First-principles data

Crystal	Space group	System	Functional	Result
HfTiO4	P21/m	neutral Hf-on-Ti antisite, 24-atom cell	DFT (PBEsol)	average outward displacement of the defect's nearest neighbors 0.085 angstrom; largest displacement of a host atom 0.451 angstrom
(010) orthorhombic HfTiN surface	No. 31	10.4 Å film	DFT (PBE)	mean distance to the closest neighbouring atom 2.134 angstrom; z_max − z_min of the slab's atomic positions 9.348 angstrom; minimum atomic pair distance r_min 2.098 angstrom